First-principles data

Formula  Symmetry  Case  Functional  Remark  Result
Si-I  -  vacancy–chlorine defect pair (V_Si–Cl_i), most stable geometry for each charge state  r2SCAN meta-GGA  the spin is unsure; one charge would lose its carrier to a band  transition level above valence band (+2/+1) -0.08 eV; pressure coefficient of the transition level's height above the valence band (+2/+1) -4 meV/GPa; pressure coefficient of the transition level's depth below the conduction band (+2/+1) -13 meV/GPa
Si on Ga's site in free-standing monolayer GaS  -  -  rev-vdW-DF2  such values missed their lab check  transition level above valence band (+1/0) 1.90 eV; transition level below conduction band (+1/0) 0.53 eV; transition level relative to the vacuum level (+1/0) -4.55 eV; transition level above valence band (0/-1) 2.14 eV; transition level below conduction band (0/-1) 0.29 eV; transition level relative to the vacuum level (0/-1) -4.31 eV
wurtzite GaN  P6_3mc, hexagonal  gallium–nitrogen divacancy (V_Ga–V_N), overall spin moment 1 μB when the defect charge is -1, 0 μB when it is -2  HSE06 hybrid DFT  -  transition level above valence band (-1/-2) 1.81 eV; transition level below conduction band (-1/-2) 1.40 eV
4H-SiC  P6_3mc, hexagonal  boron–oxygen defect pair (B_C–O_i), most stable geometry for each charge state  DD-r2SCAN  not checked against measurements  transition level above valence band (+1/-1) 1.98 eV; pressure coefficient of the transition level's height above the valence band (+1/-1) 7 meV/GPa; pressure coefficient of the transition level's depth below the conduction band (+1/-1) -4 meV/GPa
zinc blende BN  -  titanium interstitial defect  DD-RSH-CAM  a lower state may be missing; not converged with the cell's size; less sure for a partly filled d or f shell; a charge may not be stable; this method missed its lab check  transition level above valence band (-1/-2) 6.49 eV; transition level below conduction band (-1/-2) 0.05 eV
Ge on Mo's site in free-standing monolayer 2H-MoTe2  -  -  rev-vdW-DF2  such values missed their lab check  transition level above valence band (-1/-2) 1.27 eV; transition level below conduction band (-1/-2) -0.17 eV; transition level relative to the vacuum level (-1/-2) -3.81 eV
beta-Si3N4  -  phosphorus interstitial defect  HSE06 hybrid DFT  a lower state may be missing; the host's gap may be too narrow; this method missed its lab check  transition level above valence band (+2/+1) 1.60 eV; transition level below conduction band (+2/+1) 4.16 eV; transition level above valence band (+1/0) 2.38 eV; transition level below conduction band (+1/0) 3.39 eV; transition level above valence band (0/-1) 3.06 eV; transition level below conduction band (0/-1) 2.71 eV
free-standing 2H-MoSe2 ML with Re at one Mo site and an H atom adsorbed beside it  -  -  r2SCAN+rVV10 with spin–orbit coupling  the same atoms are lower as another defect; such values missed their lab check  transition level above valence band (+2/+1) -0.17 eV; transition level below conduction band (+2/+1) 1.63 eV; transition level relative to the vacuum level (+2/+1) -5.65 eV; transition level above valence band (+1/0) 0.28 eV; transition level below conduction band (+1/0) 1.18 eV; transition level relative to the vacuum level (+1/0) -5.20 eV
corundum (Al2O3)  -  substitutional osmium impurity at the aluminum site, overall spin moment 3 μB when the defect charge is +2, 2 μB when it is +1  r2SCAN meta-GGA  this method missed its lab check  transition level above valence band (+2/+1) 1.68 eV; transition level below conduction band (+2/+1) 5.47 eV
C  Fd-3m  As on C's site next to Mg on C's site, in its lowest form at each charge  r2SCAN meta-GGA  -  transition level above valence band (+1/0) 1.86 eV; pressure coefficient of the transition level's height above the valence band (+1/0) 8 meV/GPa; pressure coefficient of the transition level's depth below the conduction band (+1/0) -3 meV/GPa
an adatom of Li on free-standing monolayer 2H-WSe2  -  -  r2SCAN+rVV10  depends on the cell's size; a carrier spreads over the cell; such values missed their lab check  transition level above valence band (+1/0) 1.30 eV; transition level below conduction band (+1/0) 0.40 eV; transition level relative to the vacuum level (+1/0) -4.04 eV
monoclinic HfO2  -  substitutional strontium impurity at the hafnium site, total spin moment of 1 μB in the +1 charge state and 0 μB in the 0 charge state, with a metastable structure in the 0 charge state  DD-r2SCAN  -  transition level above valence band (+1/0) 1.12 eV; transition level below conduction band (+1/0) 5.46 eV
ScAl7N8  Cm  Mo on Sc's site, an ordered alloy  HSE06 hybrid DFT  less sure for a partly filled d or f shell; the host's gap may be too narrow  transition level above valence band (+3/+2) 1.34 eV; transition level below conduction band (+3/+2) 4.04 eV; transition level above valence band (+2/+1) 1.94 eV; transition level below conduction band (+2/+1) 3.44 eV; transition level above valence band (+1/0) 3.98 eV; transition level below conduction band (+1/0) 1.40 eV
rutile TiO2  -  substitutional silver impurity at the titanium site  DD-RSH-CAM  less sure for a partly filled d or f shell; a charge may not be stable  transition level above valence band (+1/0) 0.73 eV; transition level below conduction band (+1/0) 3.34 eV; transition level above valence band (0/-1) 0.83 eV; transition level below conduction band (0/-1) 3.24 eV
quartz (SiO2)  P3_221, trigonal  hafnium–vacancy defect pair (Hf_Si–V_O), overall spin moment 1 μB when the defect charge is +1, 0 μB when it is 0  DD-r2SCAN  one charge is never the lowest (negative U)  transition level above valence band (+1/0) 4.28 eV; transition level below conduction band (+1/0) 6.30 eV
monoclinic ZrO2  P21/c  interstitial Ta  r2SCAN with HSE06 band edges  a lower state may be missing; spin-orbit coupling matters here, and is left out; less sure for a partly filled d or f shell; an unsure finite-size correction; the host's gap may be too narrow  transition level above valence band (+5/+4) 2.26 eV; transition level below conduction band (+5/+4) 2.94 eV; transition level above valence band (+4/+3) 2.99 eV; transition level below conduction band (+4/+3) 2.21 eV
α-GeSe  -  substitutional arsenic impurity at the germanium site  G₀W₀@r2SCAN + r2SCAN+rVV10 relaxation energies  not converged with the cell's size; not checked against measurements  transition level above valence band (+1/-1) 1.02 eV
free-standing single layer of 1T-PtSe2 with one adsorbed selenium atom  -  -  r2SCAN+rVV10 with spin–orbit coupling  depends on the cell's size; such values missed their lab check  transition level above valence band (+1/0) -0.50 eV; transition level below conduction band (+1/0) 1.90 eV; transition level relative to the vacuum level (+1/0) -6.26 eV; transition level above valence band (0/-1) 1.75 eV; transition level below conduction band (0/-1) -0.35 eV; transition level relative to the vacuum level (0/-1) -4.00 eV
ordered Hf0.5Zr0.5O2  P2_1, monoclinic  substitutional carbon impurity at the oxygen site, ordered alloy, substitution at a 2a site surrounded by 2 zirconium, 2 hafnium and 4 oxygen atoms, on average 2.38 Å away  G₀W₀@r2SCAN + r2SCAN relaxation energies  an unsure finite-size correction; the host's gap may be too narrow; not converged with the cell's size; not checked against measurements  transition level above valence band (+6/+4) 2.34 eV
zinc blende InP  -  substitutional germanium impurity at the indium site  r2SCAN+rVV10 with HSE06 band edges + a hydrogenic model with r2SCAN's band mass  this method missed its lab check  transition level above valence band (+1/0) 1.41 eV; transition level below conduction band (+1/0) 0.01 eV
single interstitial Pb atom in a-InGaZnO4  -  averaged over cells with only the lowest-energy site of each counted  r2SCAN+rVV10 on r2SCAN geometries  not checked against measurements; a learned potential made the glass; inside a band  transition level above valence band (+4/+2) -0.05 eV
rhombohedral BaTiO3  R3m  interstitial Ar  DD-RSH-CAM  the carriers may be the host's own; a lower state may be missing; the guest may have taken a host atom's site; a charge may not be stable; this method missed its lab check  transition level above valence band (+4/+3) 1.22 eV; transition level below conduction band (+4/+3) 4.08 eV
corundum-type Ga2O3  -  substitutional carbon impurity at the oxygen site  DD-RSH-CAM  the host's gap may be too wide  transition level above valence band (+4/+2) 3.58 eV; transition level below conduction band (+4/+2) 2.32 eV; transition level above valence band (+2/-1) 3.86 eV; transition level below conduction band (+2/-1) 2.04 eV; transition level above valence band (-1/-2) 4.87 eV; transition level below conduction band (-1/-2) 1.03 eV
Si substituting for an inner N atom in freestanding single-layer MoSi2N4  -  -  HSE06 hybrid DFT  depends on the cell's size; the same atoms are lower as another defect; such values missed their lab check  transition level above valence band (+1/0) -0.30 eV; transition level below conduction band (+1/0) 2.58 eV; transition level relative to the vacuum level (+1/0) -6.10 eV
Te_S point defect in suspended monolayer 1T-ZrS2  -  -  HSE06 hybrid DFT  such values missed their lab check  transition level above valence band (+2/0) 0.37 eV; transition level below conduction band (+2/0) 1.68 eV; transition level relative to the vacuum level (+2/0) -6.74 eV
diamond-cubic Ge  Fd-3m  C on Ge's site next to a vacancy of Ge, net spin 2 μB at charge -2 and 1 μB at charge -3  HISS  the spin is unsure; this method missed its lab check  transition level above valence band (-2/-3) 0.83 eV; transition level below conduction band (-2/-3) 0.23 eV
ordered Ga0.125Al0.875N  Cm, monoclinic  titanium interstitial defect, ordered alloy  HSE06 hybrid DFT  a lower state may be missing; less sure for a partly filled d or f shell; the host's gap may be too narrow; this method missed its lab check  transition level above valence band (+4/+3) 0.87 eV; transition level below conduction band (+4/+3) 4.36 eV; transition level above valence band (+3/+2) 2.06 eV; transition level below conduction band (+3/+2) 3.17 eV; transition level above valence band (+2/+1) 3.75 eV; transition level below conduction band (+2/+1) 1.48 eV
alpha-BeO  -  substitutional ruthenium impurity at the beryllium site  DD-RSH-CAM  less sure for a partly filled d or f shell; the host's gap may be too wide  transition level above valence band (+2/+1) 3.54 eV; transition level below conduction band (+2/+1) 8.14 eV; transition level above valence band (+1/0) 4.98 eV; transition level below conduction band (+1/0) 6.69 eV; transition level above valence band (0/-1) 6.81 eV; transition level below conduction band (0/-1) 4.86 eV
interstitial O in amorphous In-Ga oxide (In:Ga = 1:1)  -  at a site where it rests at charge 0 as a peroxide ion, with O bonded to Ga at 1.92 Å, Ga at 2.08 Å, In at 2.56 Å, and O bonded to Ga at 2.07 Å, In at 2.12 Å  HSE06 hybrid DFT  a learned potential made the glass; not checked against measurements, and a related check on crystals missed; one site in one model  transition level above valence band (0/-2) 2.13 eV
interstitial O in amorphous In-Zn oxide (In:Zn = 1:3)  -  at a site where it rests at charge 0 as a peroxide ion, with O bonded to Zn at 1.98 Å, In at 2.13 Å, and O bonded to Zn at 1.95 Å, Zn at 2.16 Å, Zn at 2.19 Å  r2SCAN meta-GGA  a learned potential made the glass; not checked against measurements, and a related check on crystals missed; one site in one model  transition level above valence band (0/-2) 0.31 eV
Ge4Se3S  P-1  C on S's site, an ordered alloy  HSE06 hybrid DFT  may be too deep; a charge may not be stable  transition level above valence band (-1/-2) 0.38 eV; transition level below conduction band (-1/-2) 1.09 eV
zinc blende Si0.5Ge0.5  F-43m, cubic  substitutional ruthenium impurity at the silicon site, chemically ordered alloy, most stable configuration at every charge state  DD-r2SCAN  the same atoms are lower as another defect; not checked against measurements  transition level above valence band (0/-1) 1.06 eV; pressure coefficient of the transition level's height above the valence band (0/-1) 4 meV/GPa; pressure coefficient of the transition level's depth below the conduction band (0/-1) -21 meV/GPa